bare Ta(110), surface Ta atom (bonded to 10 Ta, and to 2 C and Ru of the adsorbate; 0.1 Å above the adsorbate-free surface's top heavy atom) beside the adsorbed product of the step Ru(dmbd)(CO)3 → Ru(dmbd)(CO)2* + CO* (dmbd = 2,3-dimethylbutadiene), coverage 0.81 per nm² by RPBE ΔSCF on r2SCAN+rVV10 geometries (remark: its lab check passed, but had no case like this; the product may have lower forms) -> Ta 4f7/2 binding energy (referenced to the Fermi level, calibrated to one measured line) 22.25 eV, ΔEB(Ta 4f7/2) relative to the substrate line 0.68 eV
bare Ru(0001) surface, Ta atom (in Cl4Ta; bonded to 4 Cl, and to 2 Ru of the surface) of the adsorbed product of the step TaCl5 → TaCl4* + Cl*, at a coverage of 0.99/nm² by RPBE ΔSCF on r2SCAN+rVV10 geometries (remark: its lab check passed, but had no case like this; its calibration, in a metal, may not carry over; the product may have lower forms; less sure for a transition metal in a compound) -> Ta 4f7/2 binding energy (referenced to the Fermi level, calibrated to one measured line) 23.93 eV
bare cubic TaN(100), distorted, surface Ta atom (bonded to H and 5 N; 0.6 Å below the adsorbate-free surface's top heavy atom; one of 4 alike) beside reacted SiH4 (split into SiH2 (on N and Ta) and 2 × H (on Ta)), coverage 0.65 per nm² by RPBE ΔSCF on r2SCAN+rVV10 geometries (remark: its lab check passed, but had no case like this; the thin slab distorts; the surface is metastable, as it has a lower form; the slab is probably too thin, so it may be 0.4 eV off; its calibration, in a metal, may not carry over; other products may be lower) -> Ta 4f7/2 binding energy (referenced to the Fermi level, calibrated to one measured line) 23.55 eV
hydroxylated monoclinic HfO2(-111), with 2.3 terminal OH and 2.3 bridging OH per nm², Ta atom (bonded to 5 Cl, and to O of the surface) of intact adsorbed TaCl5, coverage 0.76 per nm² by HSE06 ΔSCF on r2SCAN+rVV10 geometries (remark: its lab check passed, but had no case like this; its calibration, in a metal, may not carry over; a bond of the surface opens; less sure, as electrons probably drifted into a level that the hole pulls down; less sure for a transition metal in a compound) -> Ta 4f7/2 XPS binding energy referred to the vacuum level of the surface before adsorption and calibrated to a single measured peak 32.05 eV
amorphous InGaZnO4 bearing 6.9 OH groups per square nanometer, Ta atom (bonded to 5 N, and to O of the surface) of intact adsorbed Ta(NMe2)5, at a coverage of 0.86/nm² by PBEsol ΔSCF on r2SCAN+rVV10 geometries (remark: its lab check passed, but had no case like this; one small patch, and a learned potential made the glass; the surface is metastable, as it has a lower form; its calibration, in a metal, may not carry over; at best metastable, as a reacted form is lower; less sure for a transition metal in a compound) -> Ta 4f7/2 XPS binding energy referred to the vacuum level of the surface before adsorption and calibrated to a single measured peak 28.95 eV
hydroxylated α-cristobalite SiO2(101) (single silanols, 4.9 OH/nm²), Ta atom (in Cl3HTa; bonded to H and 3 Cl, and to 2 O of the surface) of the adsorbed product of the step O-TaCl4* + SiH4 → O-TaHCl3* + SiH3Cl (earlier: TaCl5 binds at O-H and loses Cl as HCl), at a coverage of 0.61/nm² by r2SCAN ΔSCF on r2SCAN+rVV10 geometries (remark: its lab check passed, but had no case like this; its calibration, in a metal, may not carry over; the product may have lower forms; less sure for a transition metal in a compound) -> Ta 4f7/2 XPS binding energy referred to the vacuum level of the surface before adsorption and calibrated to a single measured peak 32.65 eV
bare TaC(100), surface Ta atom (bonded to 6 C; 2.3 Å below the surface's top heavy atom; one of 13 alike) by RPBE ΔSCF on r2SCAN+rVV10 geometries (remark: its lab check passed, but had no case like this; its calibration, in a metal, may not carry over) -> Ta 4f7/2 binding energy (referenced to the Fermi level, calibrated to one measured line) 23.34 eV
gaseous (tert-butylimido)tris(diethylamido)tantalum (Ta(NtBu)(NEt2)3), Ta atom (bonded to 4 N), single molecule in vacuum by PBEsol ΔSCF on r2SCAN+rVV10 geometries (remark: its lab check passed, but lacked some of these elements; its calibration, in a metal, may not carry over; less sure for a transition metal in a compound) -> Ta 4f7/2 binding energy (referenced to the vacuum level, calibrated to one measured line) 28.45 eV
clean NiAl(110) surface, Ta atom (bonded to 5 F, and to Ni of the surface) of intact adsorbed TaF5, at a coverage of 1.08/nm² by RPBE ΔSCF on r2SCAN+rVV10 geometries (remark: its lab check passed, but had no case like this; its calibration, in a metal, may not carry over; less sure for a transition metal in a compound) -> Ta 4f7/2 binding energy (referenced to the Fermi level, calibrated to one measured line) 25.54 eV
gaseous (tert-butylimido)tris(ethylmethylamido)tantalum (Ta(NtBu)(NEtMe)3), Ta atom (bonded to 4 N), isolated molecule by RPBE ΔSCF on r2SCAN+rVV10 geometries (remark: its lab check passed, but lacked some of these elements; its calibration, in a metal, may not carry over; less sure for a transition metal in a compound) -> Ta 4f7/2 binding energy (referenced to the vacuum level, calibrated to one measured line) 28.59 eV